First-principles data

crystal	symmetry	theory	remark	ΔHf [eV atom⁻¹]	lab value
Ga₅AlSb₂As₄	P1, triclinic	PBE	-	-0.28	-
W2NbMoGe2Si6	Pm	PBEsol	-	-0.42	-
Ba₂BiSbS₆	C2/m, monoclinic	AM05	doubtful: it includes the strain energy of another functional's geometry	-0.89	-
potassium chloride	-	r2SCAN+D3(BJ)	doubtful: it includes the strain energy of another functional's geometry	-2.30	formation enthalpy = -436.5 kJ/mol (298 K)